DFT results

| Formula | Space group | Case | Method | Remark | Result |
|---|---|---|---|---|---|
| ZrSi2O6 | C222 | at 4 GPa | rigid-ion Morse (force field) | - | volume 17 Å³ per atom |
| Ti4Nb4Si5Ge3 | Pm | +1.5% uniaxial strain along [100], other dimensions held | GGA-PBE | - | electronic density of states near the Fermi level (within about 0.4 eV) 0.558 states/eV per atom |
| AgAsClTl | P3m1, #156 | P = 2 GPa | LDA | doubtful | electronic density of states near the Fermi level (within about 0.2 eV) 0.543 states/eV per atom; mean carrier speed at the Fermi energy 3.853 10⁵ m/s |
| CrNbN2 | R-3m | - | LDA (VWN) | - | computed energy band gap 0.0 eV |